Computed values

HSE06 hybrid DFT predicts that Pd<sub>5</sub>CrTe in P4/mmm has a net moment of 0.0 μB/atom.

AM05 gives Mn2S3 in R-3c a net moment of 0.0 μB/atom.

mBEEF predicts that D019 Co<sub>3</sub>Mo has a net moment of 0.4 μB/atom.

DFT (PBEsol) gives Mn2Co2Al7 in C2/m (-1% biaxial strain in the (001) plane) (remark: doubtful: this method may have relaxed the cell to another structure than the given one) a net moment of 0.0 μB/atom.

r2SCAN meta-GGA predicts that CoNi4Al5 in P3m1 (at 2 GPa) has a net moment of 0.2 μB/atom.

DFT (PBEsol) predicts that FeMn<sub>2</sub>As in F-43m (under biaxial strain of +3% in the (110) plane) (remark: doubtful) has a net moment of 0.8 μB/atom.

DFT-LDA predicts that FeS in P-6m2 (remark: not the ground state) has a net moment of 0.9 μB/atom.

DFT (PBEsol) gives LaCo in P63/mmc (-0.5% biaxial strain in the (0001) plane) (remark: doubtful) a net moment of 0.3 μB/atom.